{"compound": "BBi₅Ga₃In", "space_group": "R3m, rhombohedral", "method": "PBEsol", "atomic volume [Å³/atom]": 30.6}